First-principles data

Crystal, Symmetry, System, Functional, Remark, Substitution energy [eV]
WMo3Se6Te2, P-6m2, "P substituting for Te, 1 in 6", r2SCAN+D3(BJ)-ATM, -, 0.17
ScCoGa3, "Pm-3m, #221", "lithium dopant on a gallium site (14-fold site), 1 in every 18 substituted", DFT-PBEsol, -, -0.18
MoAl5, P6322, "Ru substituting for Al (site 2 of 3), 1 in 40", DFT (r2SCAN), -, 0.24
beta-molybdenum digermanide, "I4/mmm, #139", "antimony dopant on a germanium site, 1 in every 18 substituted", r2SCAN+D3(BJ), -, 1.02
YCoSn, "Pnma, #62", "aluminum dopant on a cobalt site, 1 in every 8 substituted", DFT (r2SCAN), -, -0.10
Mg4IrRhSn2, P-6m2, "Co substituting for Rh, 1 in 4", BLYP, doubtful: it includes the strain energy of another functional's geometry, 1.34
ordered Ta0.5Nb0.5W2, "P-3m1, #164", "lead dopant on a tantalum site, 1 in every 6 substituted", r2SCAN+SOC, doubtful: it includes the strain energy of another functional's geometry, 3.03
Cu2ZnGeTe4, "I-42m, #121", "lead dopant on a germanium site, 1 in every 4 substituted", DFT (r2SCAN), -, 0.02
Ba2Mg4In3Ga, C222, "Sn substituting for In (5-fold site), 1 in 9", DFT-PBEsol, -, -0.75
Nb2Tl5S4Br9, "C2/m, #12", "lead dopant on a thallium site (6-fold site), 1 in every 10 substituted", r2SCAN+SOC, doubtful: it includes the strain energy of another functional's geometry, 1.20
Al7P3As4, "R3m, #160", "cadmium dopant on an aluminum site (site 2 of 7), 1 in every 21 substituted", PBEsol+D3, doubtful: it includes the strain energy of another functional's geometry, 1.57
SnGe2, "I-4m2, #119", "aluminum dopant on a germanium site (next to 4 Sn), 1 in every 20 substituted", DFT (r2SCAN), -, 0.47
ScZn2, "P63/mmc, #194", "cadmium dopant on a zinc site (6-fold site), 1 in every 24 substituted", DFT (r2SCAN), -, 0.43
KMgTlSiTe4, I222, "P substituting for Te, 1 in 16", DFT-PBEsol, -, 1.64
Co5Si3, "P63/mcm, #193", "aluminum dopant on a cobalt site (8-fold site), 1 in every 20 substituted", r2SCAN+rVV10, doubtful: it includes the strain energy of another functional's geometry, 0.54
AlB2-type niobium diboride, -, "lanthanum dopant on a niobium site, 1 in every 8 substituted", r2SCAN+SOC, doubtful, 3.43
rock-salt NbC, Fm-3m, "W substituting for Nb, 1 in 16", PET-OMat-S (machine-learned potential), -, 1.50
Sr2Rh3Sn, "R-3m, #166", "lead dopant on a tin site, 1 in every 4 substituted", DFT-PBEsol, -, 0.94
SnZnS2, -, "indium dopant on a zinc site in a sheet, 1 in every 8 substituted", GAM, doubtful: it includes the strain energy of another functional's geometry, 0.97
RuPtNi2Si8, "P-1, #2", "lithium dopant on a nickel site, 1 in every 6 substituted", DFT (r2SCAN), -, 2.55
hafnium triselenide, "P21/m, #11", "lutetium dopant on a hafnium site, 1 in every 8 substituted", MACE-MPA-0+D3(BJ) (machine-learned potential), -, -0.30
RhSi3As2, "P1, #1", "iron dopant on a rhodium site (site 2 of 2), 1 in every 6 substituted", DFT (r2SCAN), -, 2.14
scheelite-type calcium molybdate, -, "zinc dopant on a molybdenum site, 1 in every 4 substituted", DFT (r2SCAN), -, 10.55
Ta2PdSe6, "C2/m, #12", "phosphorus dopant on a selenium site (site 2 of 3), 1 in every 18 substituted", MS0, doubtful: it includes the strain energy of another functional's geometry, 1.48
Ba7Al13, "P-3m1, #164", "indium dopant on an aluminum site (11-fold site), 1 in every 26 substituted", DFT (r2SCAN), -, -0.34
Ba2ZrSnO6, "I4/mmm, #139", "fluorine dopant on an oxygen site, 1 in every 18 substituted", DFT-PBEsol, -, 1.17
HfAgGe2, "P4/nmm, #129", "silicon dopant on a germanium site (next to 4 Ge and 4 Hf), 1 in every 16 substituted", hybrid DFT (HSE06), doubtful: it includes the strain energy of another functional's geometry, 0.03
stannite Cu2ZnSiTe4, "I-42m, #121", "beryllium dopant on a silicon site, 1 in every 5 substituted", DFT-PBEsol, doubtful, -0.40
B3Si, Imma, "Pd substituting for B (site 2 of 4), 1 in 24", DFT (r2SCAN), -, 4.19
CaCu2O3, "Pmmn, #59", "nickel dopant on a calcium site, 1 in every 8 substituted", DFT (r2SCAN), -, 3.99
Mo8P5, Pm, "C substituting for P (site 3 of 5), 1 in 10", hybrid DFT (HSE06), doubtful: it includes the strain energy of another functional's geometry, 2.24
Au7Al3, "P63mc, #186", "mercury dopant on an aluminum site, 1 in every 12 substituted", SevenNet-0 (machine-learned potential), -, 0.97